At the GGA-PBEsol level, the band of the O-H stretch of hydrogen-bonded OH bonded to two Al (the higher in wavenumber of 2 such; one mode per cell) at the reacting site after the step O-H* + O-HfCl3* → (O)2HfCl2* + HCl (earlier: HfCl4 binds at O-H and loses Cl as HCl) on hydroxylated α-Al2O3(0001), with 15.3 bridging OH per nm² (1.4 nm² cell) (remark: the product may have lower forms) shows a mean length of the stretching bonds of 0.983 Å.
At the rev-vdW-DF2 level, the band of the symmetric Mo-Cl stretch of Cl bonded to three Mo (mixed with the symmetric W-Cl stretch of Cl bonded to Mo and W; one mode per cell) at the reacting site after the step WCl5 → WCl4* + Cl* on bare Mo(110) (1.1 nm² cell) (remark: the product may have lower forms) shows a mean length of the stretching bonds of 2.492 Å.
At the r²SCAN+rVV10 level, the band of the Si-H stretch of SiH bonded to three Si (3 modes per cell) at the reacting site after the step Si-H* + Hf(OMe)4 → Si-Hf(OMe)3* + MeOH on H-terminated Si(100)-(2×1) (one H per dimer atom) (simulation cell of 1.2 nm²) (remark: the product may have lower forms) shows a mean length of the stretching bonds of 1.497 Å and a Cartesian force constant between the bond's two atoms (along the bond) of 15.6 eV/Å².
At the rev-vdW-DF2 level, the band of the Si-O stretch of O bonded to Mo and Si (mixed with the Mo-O stretch of O bonded to Mo and Si; rock of CH3 bonded to C; one mode per cell) at the reacting site after the step O-MoCl4* + AlEt3 → O-MoEtCl3* + AlEt2Cl (earlier: MoCl5 binds at O-H and loses Cl as HCl) on alpha-cristobalite SiO₂ (101) surface carrying 4.9 × 10¹⁴ single silanols/cm² (simulation cell of 1.6 nm²) (remark: the product may have lower forms) shows a mean length of the stretching bonds of 1.675 Å.
According to GGA-PBEsol, the band of the Mo-O stretch of O bonded to Hf and Mo (one mode per cell) at the reacting site after the step O-H* + MoO2Cl2 → O-MoO2Cl* + HCl on hydroxylated monoclinic HfO₂(001) slab carrying 7.6 bridging OH groups per square nanometer (simulation cell of 1.1 nm²) (remark: the product may have lower forms) has a mean length of the stretching bonds of 1.755 Å.
According to GGA-PBEsol, the band of the less bonded N-H stretch of hydrogen-bonded NH2 bonded to Hf and Si (one mode per cell) at the reacting site before the step N-H* + N-HfCl3* → (N)2HfCl2* + HCl (earlier: HfCl4 binds at N-H and loses Cl as HCl) on β-Si₃N₄(0001) covered with NH₂ (6.0 nm⁻²) and NH (6.0 nm⁻²) (simulation cell of 1.5 nm²) has a mean length of the stretching bonds of 1.029 Å.
At the rev-vdW-DF2 level, the band of the antisymmetric C-H stretch of CH2 bonded to C and N (2 modes per cell) at the reacting site before the step O-H* + O-SiH2(NEt2)* → (O)2SiH2* + HNEt2 (earlier: SiH2(NEt2)2 binds at O-H and loses NEt2 as HNEt2) on a-InGaZnO₄ (6.9 OH/nm²) (simulation cell of 1.2 nm²) (remark: one small patch, and a learned potential made the glass) shows a mean length of the stretching bonds of 1.105 Å.
According to rev-vdW-DF2, the band of the symmetric N-C stretch of CH3 bonded to N (one mode per cell) at the reacting site before the step SiMe3* → SiMe2* + Me* (earlier: SiMe3(NMe2) dissociates at its bond to NMe2) on clean Ir(111) (simulation cell of 1.0 nm²) has a mean length of the stretching bonds of 1.476 Å.